Formula & Case & Functional & Remark & ΔH(298 K) relative to separated reactants [kJ/mol] \\
\hline
product complex of the gas-phase ligand exchange Pt(acac)2 + Al(CH3)2Cl → Pt(acac)Cl + Al(acac)(CH3)2 & singlet; acac: acetylacetonate & PBE0-D3(BJ)//ωB97X-D3(BJ) & not checked against measurements & -139.0 \\
post-reactive complex for BBr$_2$CH$_3$ + Al(CH$_3$)$_3$ → BBr(CH$_3$)$_2$ + Al(CH$_3$)$_2$Br (ligand exchange, gas phase) & S = 0 & PW6B95-D3(BJ)//ωB97X-D3(BJ) & not checked against measurements & -166.4 \\
reactant complex of the gas-phase abstraction Rh(C2H4)2(acac) + NH2 → Rh(CH3C(O)CHC(CH2)O)(C2H4)2 + NH3 & doublet; acac: acetylacetonate & PW6B95-D3(BJ)//ωB97X-D3(BJ) & not checked against measurements & -46.1 \\
reactant complex of the gas-phase protolysis CuI + (CH3)2NNH2 → Cu(CH3N(CH3)NH) + HI & S = 0 & PBE0-D3(BJ)//ωB97X-D3(BJ) & not checked against measurements & -152.0 \\
intermediate complex in the gas-phase oxidative addition reaction of RhCl(CO)$_2$ with GeH$_4$ yielding RhH(GeH$_3$)Cl(CO)$_2$ & spin multiplicity 1, containing both the breaking and the forming bonds & PW6B95-D3(BJ)//ωB97X-D3(BJ) & not checked against measurements & -70.0 \\
post-reactive complex for TiHCl$_3$ + AlH$_3$ → TiH$_2$Cl$_2$ + AlH$_2$Cl (ligand exchange, gas phase) & S = 0 & ωB97M-V//ωB97X-D3(BJ) & not checked against measurements & -111.8 \\
reactant adduct in the vapor-phase ligand-exchange step AlH(C$_2$H$_5$)$_2$ + BH$_3$ → AlH$_2$(C$_2$H$_5$) + BH$_2$CH$_2$CH$_3$ & S = 0 & ωB97M-V//ωB97X-D3(BJ) & not checked against measurements & -172.6 \\
pre-reactive complex for the protonolysis reaction MoCl$_3$F$_2$ + HF → MoCl$_2$F$_3$ + HCl in the gas phase & S = 1/2 & PW6B95-D3(BJ)//ωB97X-D3(BJ) & not checked against measurements & -33.4 \\
product complex of the gas-phase abstraction Ru(cod)(CO)3 + O → Ru(cyclo[CH2CH2CHCHCH2CHCHCH])(CO)3 + OH & triplet; cod: 1,5-cyclooctadiene & r²SCAN-D4//ωB97X-D3(BJ) & not checked against measurements & -239.1 \\
exit-channel complex of the gas-phase silylation Ti(CH$_3$CH(CH$_3$)O)4 + Si$_2$H$_6$ ⟶ Ti(CH$_3$CH(CH$_3$)O)3(SiH$_3$) + SiH$_3$OCH(CH$_3$)$_2$ & S = 0 & r²SCAN-D4//ωB97X-D3(BJ) & not checked against measurements & 25.9 \\
the reactant complex of the gas-phase protolysis In(CH3)2(OH) + H2O → In(CH3)(OH)2 + CH4 & singlet & PW6B95-D3(BJ)//ωB97X-D3(BJ) & not checked against measurements & -55.0 \\
an intermediate of the gas-phase protolysis Pt(CH3)2(cod) + PH3 → Pt(CH3)(PH2)(cod) + CH4 & singlet, whose only reacting bonds are the old Pt-C and the new Pt-P; cod: 1,5-cyclooctadiene & PBE0-D3(BJ)//ωB97X-D3(BJ) & not checked against measurements & 44.2 \\